Computed values

At the r2SCAN meta-GGA level, a (101̄4)-oriented surface of rhombohedral copper titanium selenide (CuTiSe₂) [No. 160] shows a surface energy per unit area of 0.38 J/m2.
According to r²SCAN+rVV10, orthorhombic Li₁₂Ca₆PbSi₅S₂₄ [No. 16] has a formation energy of -1.47 eV/atom.
According to r2SCAN meta-GGA, La17ScZn18Si18 [P-62m] has an average volume per atom of 22.3 Å^3/atom.
At the r2SCAN meta-GGA level, the (112) surface of moganite (SiO2) [C2/c] shows a surface energy per unit area of 1.92 J/m2. When SiO2 (amorphous) is measured, the mean surface energy is 0.26 J/m² (296 K, total surface energy (enthalpy), heat of solution).
According to r²SCAN+rVV10, rhombohedral rubidium protactinium oxide (RbPa₃O₈) [No. 166] has an average volume per atom of 15.0 Å^3/atom.
According to r²SCAN+rVV10, orthorhombic sodium niobium selenide (Na₃NbSe₄) [No. 43] has a density of 3.75 g/cm^3, a formation energy ΔE_cp relative to the most competing phases of -45 meV per atom and a crystal binding energy relative to isolated atoms of 3.78 eV/atom.
According to r2SCAN meta-GGA, antiperovskite La₃AlN has a specific surface energy of the easiest face in its most favourable termination of 0.78 J/m2 and a WF of the most easily formed facet in its most stable termination of 2.71 eV.
According to r2SCAN meta-GGA, cubic potassium niobate has a modulus of rigidity (G) of 125 GPa and a Young's modulus E of 310 GPa.
At the r2SCAN meta-GGA level, cubic terbium cadmium telluride (Tb₂CdTe₄) [No. 227] shows a formation energy of -1.35 eV/atom.
According to r2SCAN meta-GGA, a (202̄1)-oriented surface of trigonal lithium manganese selenide (LiMnSe₂) [No. 164] has a surface energy per unit area of 0.36 J/m2.
At the r2SCAN meta-GGA level, hexagonal platinum tin antimonide (Pt₂SnSb) [No. 187] shows a K_0 of 144 GPa.
At the r²SCAN+D4 level, tetragonal silver telluride (AgTe) [No. 113] shows a formation energy of 0.01 eV/atom.